Computed values

- the Σ17 (410)[001] symmetric tilt grain boundary in rutile SnO2: HSE06 hybrid DFT (remark: not checked against measurements; a lower structure may exist; may depend on the cell's size) W_sep 1.30 J m-2
- HfO2:(In,Ta) in the polar Pca2₁ phase, on 6.25% and 6.25% of cation sites respectively, stress-free, one quasi-random Hf28In2Ta2O64 cell, single domain, axis 1 the long one and 3 along the polarization as counted from fluorite: r2SCAN+rVV10 (remark: not checked against measurements) elastic stiffness constant C44 97 GPa, elastic stiffness constant C55 95 GPa, elastic stiffness constant C66 136 GPa
- gaseous TiCl(NH2)2, name: diamidochlorotitanium: binary-encounter-Bethe (BEB) theory on Hartree-Fock orbitals with an ωB97M-V threshold (remark: not checked against measurements; Hartree-Fock's electronic state may differ from DFT's) 8 eV total electron ionisation (EI) cross-section 0.0473 Å², 10 eV total electron ionisation (EI) cross-section 0.283 Å², 12 eV total electron ionisation (EI) cross-section 0.638 Å², 15 eV total electron ionisation (EI) cross-section 2.09 Å², 20 eV total electron ionisation (EI) cross-section 4.77 Å², 30 eV total electron ionisation (EI) cross-section 8.32 Å²
- zinc-blende InP (F-43m), interstitial Si, charge +2, no free-carrier scattering: PBEsol (partly with r2SCAN force constants) + T-matrix and Boltzmann transport (remark: the same calculation in r2SCAN missed its lab check on dopants that give free carriers; the defect's scattering is probably a little low) number density of defects degrading the 300 K lattice thermal conductivity by 10% 4.1e+18 cm⁻³, number density of defects degrading the 300 K lattice thermal conductivity by 50% 6.3e+19 cm⁻³
- loss of one H atom from adsorbed CH3CN to the Co/Si-terminated CoSi(100) surface, leaving CH2CN* and H*: harmonic transition-state theory on optB88-vdW//rev-vdW-DF2 (remark: the same calculation in rev-vdW-DF2 missed its lab check on barriers) log10 of the rate constant of the forward reaction in s⁻¹ at 200 °C 2.3, log10 of the rate constant of the forward reaction in s⁻¹ at 300 °C 4.1, log10 of the rate constant of the forward reaction in s⁻¹ at 400 °C 5.4, log10(k_rev/s⁻¹) at 300 °C, per site at unit coverages 7.8, reactive sticking coefficient at 300 °C (log10) -1.7
- gas-phase ion-pair formation e⁻ + ZrCp2Cl → ZrCpCl⁺ + Cp⁻ + e⁻: PBE0-D3(BJ)//ωB97X-D3(BJ) (remark: not checked against measurements) reaction threshold energy from thermochemistry at 0 K 8.99 eV
- atomic H adsorbed on hydroxylated wurtzite ZnO(0001), with 5.6 bridging OH per nm², coverage 0.92 per nm²: r2SCAN+rVV10 (remark: a self-trapped state could be lower; the gap nearly closes, so it's sensitive to the cell and method; the slab has an unscreened polarization field; a bond of the surface opens) total Bader charge summed over the adsorbate atoms, net of nuclear charge 0.63 e, adsorbate-induced shift of the vacuum level 0.02 eV, absolute value of the Hirshfeld magnetic moment on the adsorbate 0.00 μ_B
- CH2C(O)CHC(CH2)O/Ni(111): r2SCAN+rVV10//rev-vdW-DF2 (remark: the same calculation in rev-vdW-DF2 missed its lab check) formation energy relative to CH4(g), H2O(g) and H2(g) 5.44 eV
- OH-terminated amorphous SiO2 (4.1 OH nm⁻²), tricarbonyl(cycloheptatriene)molybdenum adsorbed, 1.45 nm² cell: transition-state theory on r2SCAN+rVV10 (remark: not checked against measurements; one patch of a glass that a learned potential made; the slab has a lower form) Arrhenius activation energy for molecular desorption (250 °C) 1.04 eV, log₁₀ of the Arrhenius prefactor for desorption of the intact molecule, in s⁻¹, at 250 °C 19.2, lg(k_des/s⁻¹), molecular desorption, T = 150 °C 6.8, lg(k_des/s⁻¹), molecular desorption, T = 250 °C 9.2, lg(k_des/s⁻¹), molecular desorption, T = 350 °C 10.8, lg(k_des/s⁻¹), molecular desorption, T = 450 °C 11.9
- the reaction CH2CHCH2* + O* → CH2CHCH* + OH* on Rh(211): r2SCAN+rVV10//rev-vdW-DF2 (remark: not checked against measurements; the slab's lower magnetic state isn't used) ΔE of reaction with adsorbates at infinite separation 0.03 eV
- w-aluminum nitride, Zn–vacancy complex (Zn_Al–V_N), in its lowest form at each charge: DD-r2SCAN (remark: not checked against measurements) defect relaxation volume for q = 0 1.0 Å3, formation energy sensitivity to equibiaxial tensile strain in the (001) plane for the defect with charge 0, ∂E_form/∂ε -9 meV/%, strain derivative of the defect formation energy for uniaxial stress along [100] (tensile strain positive), charge state 0, minimum over defect orientations -11 meV/%, rate of change of the formation energy with uniaxial-stress tensile strain along [100], q = 0, highest value over orientations 1 meV/%
- aqueous cleavage of the Ge-O bond of Ge(OH)3-OSiH3 (a cluster model of SiGe's oxide) by two HF, 3 further explicit waters, etchant at 1 mol/L, its parts already together, a second alternative to the lowest path found, associative path: PBE0-D3(BJ)/SMD//B3LYP-D4 (remark: this method missed its lab check) Δ‡G at 25 °C (greatest increase from the reactants or any preceding local minimum) 43.7 kJ/mol
- clean ruthenium (0001) surface, HfCl4 adsorbed on a full inhibitor layer of butanal (bound by butanal → C4H7O* + ½ H2; 3.8 per nm²), less one molecule per cell,, 1.57 nm² cell: optB88-vdW//r2SCAN+rVV10 (remark: not checked against measurements; the inhibitors move aside, over an unknown barrier) molecular ΔE_ads (negative for binding) -2.09 eV
- clean TiN(100), surface N atom (bonded to 5 Ti, and to Si of the adsorbate; 0.2 Å above the adsorbate-free surface's top heavy atom) beside intact adsorbed SiH(NMe2)3, coverage 0.86 per nm²: r2SCAN ΔSCF on r2SCAN+rVV10 geometries (remark: its lab check passed, but had no case like this) N 1s BE (vs. EF, one-point calibration to experiment) 397.40 eV, N 1s BE shift from the substrate signal 0.18 eV, N 1s XPS shift due to initial-state effects, measured from the substrate's own peak -0.01 eV, N 1s XPS shift due to final-state effects, measured from the substrate's own peak 0.19 eV
- Si(111) with one H bonded to every outermost Si atom, etch step (*Si)SiH(OH)2 + HF(g) + H2O(g) → *SiH + H2O(g) + SiHF(OH)2(g) (HF breaking the last Si-Si back bond, with H2O as the proton's relay), 1.15 nm² cell: ωB97M-V//r2SCAN+rVV10 with a CCSD(T) cluster correction (remark: not checked against measurements) co-adsorption energy of both molecules before reaction (negative if bound) -0.93 eV, energy of reaction between the separated reactants and the separated products -1.39 eV, reaction energy to the adsorbed products, referenced to the separated reactants, excluding desorption -1.90 eV, combined desorption energy of the two gas-phase products 0.51 eV
- clean MgO(100), intact adsorbed ZnEt2, coverage 0.71 per nm²: r2SCAN on r2SCAN+rVV10 geometries ΔVL on adsorption with respect to the adsorbate-free substrate 0.35 eV
- bare W(110), reaction OMe* + H* → MeOH (ligand's removal by adsorbed hydrogen; following MeOH → OMe* + H*), 1.13 nm² cell: RPBE//r2SCAN+rVV10 (remark: not checked against measurements) barrier height 1.65 eV, reverse barrier from the adsorbed products 0.25 eV, overall energy barrier including desorption (largest rise from any state to a later one) 1.65 eV
- a-InGaZnO (In:Ga:Zn = 2:1:1), O atom (bonded to 2 In and 1 Zn; 3.90 Å from the defect) at an O vacancy (charge 0; the missing O was bonded to 2 In, 1 Ga and 1 Zn; nearest metals Ga at 1.7 Å, In at 2.0 Å, In at 2.2 Å, Zn at 2.2 Å and Zn at 3.1 Å): r2SCAN meta-GGA (remark: not checked against measurements; a learned potential made the glass; it may ionize in a larger cell; with the core hole its sign may differ) initial-state O 1s binding energy relative to the average for oxygen in the defect-free film -0.43 eV, initial-state contribution to the O 1s binding energy shift, referenced to the same atom with no defect present -0.03 eV
- elementary step *Al(N(CH3)2)(Me-amd) → *Al(Me-amd) + *N(CH3)2 over Al/Ni-terminated NiAl(110), Me-amd: N,N'-dimethylacetamidinate: r2SCAN+rVV10//rev-vdW-DF2 (remark: the same calculation in rev-vdW-DF2 missed its lab check) reaction barrier measured from the adsorbed reactant 1.11 eV
- OH-terminated amorphous Al2O3 (7.2 OH nm⁻²), reaction acetone → acetone* (bound by its C and its O), 1.11 nm² cell: rev-vdW-DF2//r2SCAN+rVV10 (remark: r2SCAN+rVV10 missed its lab check on barriers; a lower path may exist; one patch of a glass that a learned potential made; the slab has a lower form) transition-state energy referenced to the reactants at infinite separation 0.07 eV
- orthorhombic Zr5Pd9P7 (Amm2), r2SCAN structure, axes a < c < b: HSE06 hybrid DFT average Fermi velocity 2.79 ×10⁵ m/s
- non-polar orthorhombic (Pbcn) HfO2 with Zr on 25% of the cation sites, with the dopants filling adjacent cation planes in turn, normal to the polar phase's a axis, stress-free, Hf24Zr8O64 cell: r2SCAN meta-GGA (remark: not checked against measurements) relative energy with respect to the ferroelectric Pca2_1 phase 34.1 meV per formula unit
- InGaZnO4 (amorphous, quench rate = 270 K/ps), Zn atom (bonded to 4 O at 1.90 to 2.19 Å), defect-free, quenched sample 5: LAK on r2SCAN geometries (remark: such values missed their lab check; a learned potential made the glass) zinc-67 quadrupolar coupling C_Q -32.1 MHz
- Ru in place of one Si atom in the top plane of the Si-terminated PtSi(011) surface, axes b < a < c, Ru relaxes off the site: BEEF-vdW on rescaled rev-vdW-DF2 geometries (remark: the same calculation in rev-vdW-DF2 missed its lab check on pure metals) Ru-for-Si substitution energy vs. solid ruthenium and silicon 1.99 eV, energy of the impurity at this site relative to the same kind of site 5.1 Å deep (negative means more stable here) -0.33 eV